Crystal	Space group	Theory	Result
PbMg2H6	P4/mmm, tetragonal	HSE06	density ρ 3.790 g/cc; mean nearest-neighbour distance 1.994 Å; lattice constant a 3.807 Å; c lattice constant 7.915 Å; average nearest-neighbor distance at the 12-coordinate Pb site 2.601 Å
YZrAs	P4/nmm, tetragonal	PBEsol	atomic volume 21.6 Å³/atom
Co2CuAl	Fm-3m	HSE06	magnetization M 0.90 μB/atom
AsTe2	P-3m1, trigonal	r2SCAN+SOC	atomic volume 28.1 Å³/atom